{"compound": "Ni(111) with adsorbed HCN", "method": "rev-vdW-DF2", "ΔZPVE on adsorption [eV]": 0.04, "net adsorbate charge (Bader partitioning of the electron density) [e]": -0.74, "adsorption-induced work function change at a coverage of one adsorbate per 0.85 nm² [eV]": -0.31, "highest harmonic vibrational frequency of the adsorbate [cm^-1]": 2963}
{"compound": "surface-bound CH3 on aluminum-terminated RuAl(100)", "method": "rev-vdW-DF2", "ΔZPVE on adsorption [eV]": 0.13, "net adsorbate charge (Bader partitioning of the electron density) [e]": -0.80, "adsorption-induced work function change at a coverage of one adsorbate per 1.07 nm² [eV]": 0.37, "highest harmonic vibrational frequency of the adsorbate [cm^-1]": 2967}
{"compound": "HCl adsorbed on Si-terminated ZrSi2(021) (axes c < a < b)", "method": "rev-vdW-DF2", "remark": "some starts fell apart, so it may be short-lived", "ΔZPVE on adsorption [eV]": 0.04, "net adsorbate charge (Bader partitioning of the electron density) [e]": -0.06, "adsorption-induced work function change at a coverage of one adsorbate per 0.92 nm² [eV]": -0.45, "highest harmonic vibrational frequency of the adsorbate [cm^-1]": 2582}
{"compound": "SiH2I2 on Co/Si-terminated CoSi2(110)", "method": "rev-vdW-DF2", "ΔZPVE on adsorption [eV]": 0.01, "net adsorbate charge (Bader partitioning of the electron density) [e]": 0.16, "adsorption-induced work function change at a coverage of one adsorbate per 1.21 nm² [eV]": -0.90, "highest harmonic vibrational frequency of the adsorbate [cm^-1]": 2197}
{"compound": "surface-bound Al(CH3)ClF on aluminum-terminated Al3Ti(110)", "method": "rev-vdW-DF2", "ΔZPVE on adsorption [eV]": 0, "net adsorbate charge (Bader partitioning of the electron density) [e]": -1.04, "adsorption-induced work function change at a coverage of one adsorbate per 1.4 nm² [eV]": 0.27, "highest harmonic vibrational frequency of the adsorbate [cm^-1]": 2997}
{"compound": "CpH(ads) on Mo(111)", "method": "rev-vdW-DF2", "ΔZPVE on adsorption [eV]": -0.04, "net adsorbate charge (Bader partitioning of the electron density) [e]": -0.87, "adsorption-induced work function change at a coverage of one adsorbate per 1.2 nm² [eV]": -0.38, "highest harmonic vibrational frequency of the adsorbate [cm^-1]": 3096}
{"compound": "adsorbed C2H6 on Si–Ti-terminated C54-TiSi2(131) (lattice constants ordered a < b < c)", "method": "rev-vdW-DF2", "ΔZPVE on adsorption [eV]": 0.02, "net adsorbate charge (Bader partitioning of the electron density) [e]": -0.03, "adsorption-induced work function change at a coverage of one adsorbate per 1.11 nm² [eV]": -0.43, "highest harmonic vibrational frequency of the adsorbate [cm^-1]": 3022}
{"compound": "surface-bound CH3NCH2 on (210)-oriented TiSi (silicon termination, axial lengths b < c < a)", "method": "rev-vdW-DF2", "ΔZPVE on adsorption [eV]": 0.04, "net adsorbate charge (Bader partitioning of the electron density) [e]": -1.09, "adsorption-induced work function change at a coverage of one adsorbate per 0.97 nm² [eV]": -0.64, "highest harmonic vibrational frequency of the adsorbate [cm^-1]": 3018}
{"compound": "surface-bound SiF2I2 on silicon-terminated Mo5Si3(110)", "method": "rev-vdW-DF2", "ΔZPVE on adsorption [eV]": 0.01, "net adsorbate charge (Bader partitioning of the electron density) [e]": -0.03, "adsorption-induced work function change at a coverage of one adsorbate per 1.01 nm² [eV]": -0.39, "highest harmonic vibrational frequency of the adsorbate [cm^-1]": 902}
{"compound": "W(110) with adsorbed CF4", "method": "rev-vdW-DF2", "ΔZPVE on adsorption [eV]": 0.02, "net adsorbate charge (Bader partitioning of the electron density) [e]": -0.05, "adsorption-induced work function change at a coverage of one adsorbate per 1.14 nm² [eV]": -0.07, "highest harmonic vibrational frequency of the adsorbate [cm^-1]": 1188}
{"compound": "SiFI3 on Si/Ti-terminated Ti5Si3(0001)", "method": "rev-vdW-DF2", "remark": "some starts fell apart, so it may be short-lived", "ΔZPVE on adsorption [eV]": -0.02, "net adsorbate charge (Bader partitioning of the electron density) [e]": -0.55, "adsorption-induced work function change at a coverage of one adsorbate per 1.44 nm² [eV]": 0.01, "highest harmonic vibrational frequency of the adsorbate [cm^-1]": 795}
{"compound": "SiH3OCH(CH2N(CH3)2)(CH3) adsorbed on Ni/Si-terminated NiSi(111)", "method": "rev-vdW-DF2", "remark": "some starts fell apart, so it may be short-lived", "ΔZPVE on adsorption [eV]": 0.04, "net adsorbate charge (Bader partitioning of the electron density) [e]": -0.04, "adsorption-induced work function change at a coverage of one adsorbate per 1.16 nm² [eV]": -1.49, "highest harmonic vibrational frequency of the adsorbate [cm^-1]": 3037}
{"compound": "cyclo[CH(SiCl3)CHCHCHCH] adsorbed on Co/Si-terminated CoSi(100)", "method": "rev-vdW-DF2", "ΔZPVE on adsorption [eV]": 0.01, "net adsorbate charge (Bader partitioning of the electron density) [e]": -0.30, "adsorption-induced work function change at a coverage of one adsorbate per 1.17 nm² [eV]": -0.41, "highest harmonic vibrational frequency of the adsorbate [cm^-1]": 3118}
{"compound": "Mo(N(CH3)2)4 adsorbed on Si-terminated tetragonal MoSi2(112)", "method": "rev-vdW-DF2", "remark": "some starts fell apart, so it may be short-lived", "ΔZPVE on adsorption [eV]": 0.09, "net adsorbate charge (Bader partitioning of the electron density) [e]": 0.00, "adsorption-induced work function change at a coverage of one adsorbate per 1.65 nm² [eV]": -1.41, "highest harmonic vibrational frequency of the adsorbate [cm^-1]": 3043}
{"compound": "cyclo[CH(CH(CH3)2)CH2CH2CH(CH3)CH2CH2] adsorbed on Ru(0001)", "method": "rev-vdW-DF2", "ΔZPVE on adsorption [eV]": -0.14, "net adsorbate charge (Bader partitioning of the electron density) [e]": 0.04, "adsorption-induced work function change at a coverage of one adsorbate per 1.59 nm² [eV]": -0.86, "highest harmonic vibrational frequency of the adsorbate [cm^-1]": 3018}
{"compound": "SiI3OCH(CH2N(CH3)2)(CH3) at the Si-terminated NiSi2 (111) surface", "method": "rev-vdW-DF2", "ΔZPVE on adsorption [eV]": 0.05, "net adsorbate charge (Bader partitioning of the electron density) [e]": -0.01, "adsorption-induced work function change at a coverage of one adsorbate per 1.54 nm² [eV]": -0.65, "highest harmonic vibrational frequency of the adsorbate [cm^-1]": 3065}